First-principles data

Si(100)-(2×1), with one H on each dimer atom, reaction Si-H* + RuO4 → Si-(RuO4·H)*, 1.18 nm² cell | optB88-vdW//r2SCAN+rVV10 (remark: not checked against measurements) | ΔE, separated reactants → adsorbed products, annealed surface: -2.85 eV
the reaction NbI5* + SiH3* → NbI4* + SiH3I* on Si-terminated NbSi2(10-12) | r2SCAN+rVV10//rev-vdW-DF2 (remark: this method puts whole depositions too far uphill; the surface itself rearranges) | ΔE of reaction with adsorbates at infinite separation: -0.31 eV
the reaction SiI3OC(CH3)(CHC(CH3)(O))* → acac* + SiI3* on Ni/Si-terminated NiSi(111), acac: acetylacetonate | r2SCAN+rVV10//rev-vdW-DF2 (remark: not checked against measurements; a lower, chelated state may have been missed) | ΔE of reaction with adsorbates at infinite separation: -1.22 eV
clean Si(001)-2×1, reaction SiH3Cl(g) → SiH2Cl* + H* (dissociative adsorption; SiH2Cl goes to the Ge atom and H to the Si atom) at neighbouring atoms of two dimers in one row (bare Si and bare Ge), 2.36 nm² cell | r2SCAN+rVV10 (remark: not checked against measurements; a state with two lone dangling bonds may have a lower, spin-polarized form) | reaction energy relative to the separated reactants: -1.85 eV
breakdown of AlH2(CH2CHCH2) already adsorbed on Al/Ir-terminated IrAl(110) into AlH2* and CH2CHCH2* | r2SCAN+rVV10//rev-vdW-DF2 (remark: this method puts whole depositions too far uphill; a bond is so stretched that an adsorbate may be little more than its pieces) | ΔE of reaction with adsorbates at infinite separation: -0.37 eV
amorphous HfO2 film surface with an areal OH density of 6.7/nm², reaction O-H* + SiMe3(NHSiMe3) → O-SiMe3* + SiMe3(NH2) (SiMe3(NHSiMe3) = hexamethyldisilazane), 1.19 nm² of surface per supercell | optB88-vdW//r2SCAN+rVV10 (remark: not checked against measurements; one patch of a glass that a learned potential made) | energy of the adsorbed products relative to the separated reactants: -1.68 eV | reaction energy to the fully separated products, referenced to the separated reactants: -0.64 eV | product desorption energy: 1.04 eV
loss of one H atom from adsorbed CH2CCH to the Ru(10-11) surface, leaving CHCCH* and H* | rev-vdW-DF2 (remark: not checked against measurements) | ΔE of reaction with adsorbates at infinite separation: -0.41 eV
bare tungsten(110), reaction EtSH → SEt* + H* (by S-H scission; EtSH = ethanethiol), 1.13 nm² of surface per supercell | rev-vdW-DF2//r2SCAN+rVV10 (remark: not checked against measurements) | energy of the adsorbed products relative to the separated reactants: -3.29 eV
amorphous Al2O3 with 7.2 OH per nm², reaction [C4H9O3P]H* + MoF6 → [C4H9O3P]MoF5* + HF at a full inhibitor layer of butylphosphonic acid (bound by BuPO3H2 + OH* → PC4H10O3* + H2O; 5.4 per nm²), less one molecule per cell,, 1.11 nm² cell | optB88-vdW//r2SCAN+rVV10 (remark: not checked against measurements; one patch of a glass that a learned potential made; the reference layer relaxed to a lower form; the slab has a lower form) | reaction energy to the fully separated products, referenced to the separated reactants: -0.66 eV
Cl transfer from TiCpCl3* to AlCl3* giving TiCpCl2* and AlCl4* on Al-terminated γ-TiAl(110) | rev-vdW-DF2 (remark: this method puts whole depositions too far uphill) | ΔE of reaction with adsorbates at infinite separation: -0.60 eV
the reaction SiHF* → SiH* + F* on Mo(110) | rev-vdW-DF2 (remark: not checked against measurements) | ΔE of reaction with adsorbates at infinite separation: 0.14 eV
the reaction CH3N(CH)CH* → CH3NCH* + CH* on Ir(111) | RPBE//rev-vdW-DF2 (remark: not checked against measurements) | ΔE of reaction with adsorbates at infinite separation: -0.48 eV
splitting of CH3CH* into CH3* and CH* on the tetragonal MoSi2(112) surface with silicon as the outermost layer | rev-vdW-DF2 (remark: not checked against measurements; the surface itself rearranges) | ΔE of reaction with adsorbates at infinite separation: -0.73 eV
Al/Rh-terminated RhAl(110): AlH2(N(CH3)2)* -> AlH2* + N(CH3)2* | rev-vdW-DF2 (remark: this method puts whole depositions too far uphill) | ΔE of reaction with adsorbates at infinite separation: 0.69 eV
the reaction Ti(C2H5)(CH3)Cl2* → Ti(CH3)Cl2* + C2H5* on Al-terminated Al3Ti(110) | r2SCAN+rVV10//rev-vdW-DF2 (remark: this method puts whole depositions too far uphill; may include the slab's own magnetism) | ΔE of reaction with adsorbates at infinite separation: 0.23 eV
amorphous SiO2 with 4.1 OH per nm², reaction O-H* + O-AlMe(OiPr)* → (O)2Al(OiPr)* + CH4 (later ligand exchange; following O-H* + AlMe2(OiPr) → O-AlMe(OiPr)* + CH4; the grafted Al is bonded to one O and one OH of the surface), 1.45 nm² cell | RPBE//r2SCAN+rVV10 (remark: not checked against measurements; one patch of a glass that a learned potential made) | ΔE_rxn (separated products): -0.34 eV | overall reaction energy to separated products, best site found: -0.32 eV
reaction Ti(Cp)* + H* → Ti* + CpH* on Si-terminated C49-TiSi2(021) (axes a < c < b) | optB88-vdW//rev-vdW-DF2 (remark: this method puts whole depositions too far uphill) | ΔE of reaction with adsorbates at infinite separation: 1.91 eV
bare copper(111), reaction [C4H4N]* + HfCp(NMe2)3 → NMe2* + [C4H4N]Hf(C5H5)(NMe2)2* (HfCp(NMe2)3 = (cyclopentadienyl)tris(dimethylamido)hafnium) at a full inhibitor layer of pyrrole (bound by pyrrole → C4H4N* + ½ H2; 4.0 per nm²), 1.48 nm² of surface per supercell | r2SCAN+rVV10 (remark: not checked against measurements; a surface atom is drawn up, over an unknown barrier) | energy of the adsorbed products relative to the separated reactants: 0.26 eV
a-SiC:H with 42 at.% H (modeled as Si40C44H60), reaction Si-H + NH3 → Si-NH2 + H2 of one molecule with one Si-H bond, averaged over 3 representative bonds | rev-vdW-DF2 on r2SCAN+rVV10 geometries (remark: the same calculation in r2SCAN+rVV10 missed its lab check on reaction energies; the glass is a bond-switching model) | ΔE_rxn (vs. free molecule + empty glass, by-product removed to the gas phase, negative = favourable): 0.07 eV
a-Y2O3, reaction Y-O + H2O → Y-OH + H-O of one molecule with one Y-O bond, at one 2.27 Å bond picked for a low product and as typical, with the attacked Y bonded to 7 O, and the leaving O to 4 Y at angles of 93°, 123° and 133° to the bond | PBE0-D3(BJ) on r2SCAN+rVV10 geometries (remark: the same calculation in r2SCAN+rVV10 missed its lab check on reaction energies; a learned potential made the glass; other bonds change too; the search is unsure in glasses with a metal; the attacked bond doesn't fully break) | energy change on reaction, starting from the free gas and the gas-free glass (negative when favoured): -1.47 eV
scission of surface-bound CHCHCCHCHC into surface-bound CCHCHC and C2H2 on Co(0001) | RPBE//rev-vdW-DF2 (remark: not checked against measurements) | ΔE of reaction with adsorbates at infinite separation: -0.24 eV
reaction Sc(cyclo[C(CH2)CHCHCHCH])* → Sc* + cyclo[C(CH2)CHCHCHCH]* on Al/Sc-terminated Al3Sc(111) precovered with 12.1 N per nm², slab area 1.16 × 10⁻¹⁴ cm² per cell | optB88-vdW//rev-vdW-DF2 (remark: this method puts whole depositions too far uphill; the surface itself rearranges; the layer rearranges into a lower form than its reference; the layer rearranges into a higher form than its reference, and a lower one may exist; the layer has a lower arrangement that the search missed; may include a further rebuilding of the surface) | ΔE of reaction with adsorbates at infinite separation: 0.00 eV
the reaction Ti(NH2)F2* → Ti(NH2)F* + F* on N/Ti-terminated TiN(100) | rev-vdW-DF2 (remark: this method puts whole depositions too far uphill) | ΔE of reaction with adsorbates at infinite separation: 0.62 eV
F-doped silicon oxide (SiOF) with 7 at.% F (amorphous Si36F8O68 model), reaction Si-O + H2 → Si-H + H-O of one molecule with one Si-O bond, one reaction site chosen for its low-lying saddle point, scissile bond 1.62 Å, target Si with a first shell of 1 F and 3 O, leaving O shared by 2 Si at an angle of 122° | r2SCAN+rVV10 (remark: this method missed its lab check on reaction energies; the glass is a bond-switching model) | energy change on reaction, starting from the free gas and the gas-free glass (negative when favoured): 1.13 eV
reaction of adsorbed Si2H6 with adsorbed Br to form adsorbed SiH3SiH2 and adsorbed HBr on the Si-terminated (10-12) facet of TaSi2 | optB88-vdW//rev-vdW-DF2 (remark: not checked against measurements; an adsorbate has partly split) | ΔE of reaction with adsorbates at infinite separation: 1.21 eV
the reaction Rh(hfac)(CO)2* → Rh(CO)2* + hfac* on Rh(111), hfac: hexafluoroacetylacetonate | optB88-vdW//rev-vdW-DF2 (remark: this method puts whole depositions too far uphill) | ΔE of reaction with adsorbates at infinite separation: 0.23 eV
amorphous Si3N4 with surface densities of 4.3 NH2 and 4.3 NH per nm², reaction N-H* + Ru(tmm)(CO)3 → N-Ru(CO)3(tmm·H)* (Ru(tmm)(CO)3 = tricarbonyl(trimethylenemethane)ruthenium) at a full inhibitor layer of dichlorodimethylsilane (bound by SiMe2Cl2 + H* → SiC2H6Cl* + HCl; 2.6 per nm²), less one molecule per cell,, 1.16 nm² of surface per supercell | r2SCAN+rVV10 (remark: not checked against measurements; its edge-sharing tetrahedra may be unusually reactive; one patch of a glass that a learned potential made; the slab has a lower form) | energy of the adsorbed products relative to the separated reactants: 0.02 eV
low-k organosilicate glass (SiCOH) with a 1:3 CH3:Si ratio (Si30C10O55H30 supercell), reaction Si-O + NH3 → Si-NH2 + H-O of one molecule with one Si-O bond, single typical site: bond length 1.61 Å, Si under attack with 4 O neighbors, departing O with 2 Si neighbors and a bond angle of 132° | PBE0-D3(BJ) on r2SCAN+rVV10 geometries (remark: the same calculation in r2SCAN+rVV10 missed its lab check on reaction energies; the glass is a bond-switching model) | energy change on reaction, starting from the free gas and the gas-free glass (negative when favoured): 0.96 eV
the reaction SiI3OC(CH3)(CHC(CH3)(O))* → acac* + SiI3* on Ru/Si-terminated CsCl-type RuSi(110), acac: acetylacetonate | optB88-vdW//rev-vdW-DF2 (remark: not checked against measurements; a lower, chelated state may have been missed) | ΔE of reaction with adsorbates at infinite separation: -1.06 eV
elementary step Al(CH3CH(CH2)CH3)(Cp)* → Al(Cp)* + CH3CH(CH2)CH3* on the Al/Ni termination of NiAl(110) | optB88-vdW//rev-vdW-DF2 (remark: this method puts whole depositions too far uphill) | ΔE of reaction with adsorbates at infinite separation: 0.03 eV
bond cleavage in MoNF* yielding MoN* and F* on the Mo/N-terminated (001) facet of β-phase Mo2N | r2SCAN+rVV10//rev-vdW-DF2 (remark: this method puts whole depositions too far uphill) | ΔE of reaction with adsorbates at infinite separation: 0.76 eV
reaction Al(C2H5)2(Cp)* → Al(C2H5)2* + (Cp)* on Al/Co-terminated CoAl(110) | r2SCAN+rVV10//rev-vdW-DF2 (remark: this method puts whole depositions too far uphill; the slab's lower magnetic state isn't used) | ΔE of reaction with adsorbates at infinite separation: 0.33 eV